r2SCAN ΔSCF on r2SCAN+rVV10 geometries gives a Mo atom (bonded to O and 4 Cl, and to O of the surface) of intact adsorbed MoOCl4 on O(2×1)/Mo(110) with threefold-hollow adsorption at θ_O = 0.5 (coverage 0.89 per nm²) (remark: its lab check passed, but had no case like this; partly dissociated, with a bond stretched by over 18%; at best metastable, as a reacted form is lower; about the mean of a spin-split line; less sure for a transition metal in a compound) a BE(Mo 3d5/2) relative to the Fermi edge with single-line experimental calibration of 228.76 eV, a XPS chemical shift of Mo 3d5/2 from the substrate component of 0.87 eV, a ΔBE_initial(Mo 3d5/2) vs. substrate peak of 1.11 eV and a Mo 3d5/2 final-state shift vs. the substrate line of -0.24 eV. r2SCAN ΔSCF on r2SCAN+rVV10 geometries predicts that a Mo atom (in ClMoO2; bonded to 2 O and Cl, and to 2 W of the surface) of reacted MoO2Cl2 (split into ClMoO2 (on W) and Cl (on W)) on O(2×1)/W(110) with threefold-hollow adsorption at θ_O = 0.5 (coverage 0.88 per nm²) (remark: its lab check passed, but had no case like this; its calibration, in a metal, may not carry over; other products may be lower; less sure for a transition metal in a compound) has a BE(Mo 3d5/2) relative to the Fermi edge with single-line experimental calibration of 229.01 eV. HSE06 ΔSCF on r2SCAN+rVV10 geometries gives a Mo atom (in ClMoO2; bonded to 2 O and Cl, and to Ge of the surface) of the adsorbed product of the step Ge-H* + MoO2Cl2 → Ge-MoO2Cl* + HCl on Ge(111) surface with each outermost Ge atom capped by one H atom (coverage 0.80 per nm²) (remark: its lab check passed, but had no case like this; its calibration, in a metal, may not carry over; the product may have lower forms; less sure, as electrons probably drifted into a level that the hole pulls down; less sure for a transition metal in a compound) an E_B(Mo 3d5/2) (adsorbate-free surface E_vac = 0, calibrated to one experimental line) of 235.95 eV. r2SCAN ΔSCF on r2SCAN+rVV10 geometries predicts that a Mo atom (bonded to 4 N, and to 2 O of the surface) of intact adsorbed Mo(NMe2)4 on amorphous HfO2 with 6.7 OH per nm² (coverage 0.84 per nm²) (remark: its lab check passed, but had no case like this; one small patch, and a learned potential made the glass; a lower magnetic state wasn't used; its calibration, in a metal, may not carry over; at best metastable, as a reacted form is lower; less sure for a transition metal in a compound) has an E_B(Mo 3d5/2) (adsorbate-free surface E_vac = 0, calibrated to one experimental line) of 233.48 eV. r2SCAN ΔSCF on r2SCAN+rVV10 geometries predicts that a Mo atom (bonded to 2 O and 2 Cl, and to O and F of the surface) of intact adsorbed MoO2Cl2 on fluorinated ZnO(10-10) (wurtzite) with F at 11.9 per nm² (coverage 0.75 per nm²) (remark: its lab check passed, but had no case like this; the surface is metastable, as it has a lower form; partly dissociated, with a bond stretched by over 18%; its calibration, in a metal, may not carry over; at best metastable, as a reacted form is lower; a bond of the surface opens; less sure, as electrons probably drifted into a level that the hole pulls down; functionals disagree widely; less sure for a transition metal in a compound) has an E_B(Mo 3d5/2) (adsorbate-free surface E_vac = 0, calibrated to one experimental line) of 239.16 eV. HSE06 ΔSCF on r2SCAN+rVV10 geometries gives a Mo atom (bonded to 5 Cl) of intact adsorbed MoCl5 on bare Si(100), with buckled dimers (p(2×2)) (coverage 0.85 per nm²) (remark: its lab check passed, but had no case like this; may be in another magnetic state; its calibration, in a metal, may not carry over; at best metastable, as a reacted form is lower; less sure, as electrons probably drifted into a level that the hole pulls down; about the mean of a spin-split line; less sure for a transition metal in a compound) an E_B(Mo 3d5/2) (adsorbate-free surface E_vac = 0, calibrated to one experimental line) of 234.16 eV. HSE06 ΔSCF on r2SCAN+rVV10 geometries gives a Mo atom (in F5Mo; bonded to 5 F, and to O of the surface) of reacted MoF6 (split into F5MoO (with O from the slab, on In) and F (on In)) on fluorinated bixbyite In2O3(111), with 3.4 bridging F per nm² (coverage 0.56 per nm²) (remark: its lab check passed, but had no case like this; its calibration, in a metal, may not carry over; other products may be lower; less sure, as electrons probably drifted into a level that the hole pulls down; functionals disagree widely; less sure for a transition metal in a compound) an E_B(Mo 3d5/2) (adsorbate-free surface E_vac = 0, calibrated to one experimental line) of 240.64 eV. HSE06 ΔSCF on r2SCAN+rVV10 geometries gives a Mo atom (in a molecule with no bond to the surface; bonded to 12 C) of intact adsorbed Mo(C6H6)2 on α-cristobalite SiO2(101) with 4.9 single silanols per nm² (coverage 0.61 per nm²) (remark: its lab check passed, but had no case like this; its calibration, in a metal, may not carry over; less sure for a transition metal in a compound) an E_B(Mo 3d5/2) (adsorbate-free surface E_vac = 0, calibrated to one experimental line) of 232.68 eV. PBEsol ΔSCF on r2SCAN geometries predicts that a Mo atom (bonded to 2 O at 2.16 to 2.27 Å and 9 Mo at 2.66 to 3.24 Å; bonded to the added O; in the electrode's outer plane) at interstitial O (1.5 Å outside the electrode's outer plane) in a stack of monoclinic-phase HfO2(010) between two Mo(110) electrodes (remark: atoms' shifts narrowly missed their lab check; one small model of the interface) has a Mo 3d5/2 CEBE (zero at E_F, scale calibrated to one measured line) of 228.38 eV, a Mo 3d binding energy shift with respect to the average peak position within the electrode without the defect of 0.20 eV, a Mo 3d binding energy shift due to initial-state effects, relative to the line averaged over the electrode interior before the defect is introduced of 0.34 eV and a total minus initial-state Mo 3d core-level shift, both measured from the mean line inside the electrode in the defect-free model of -0.14 eV.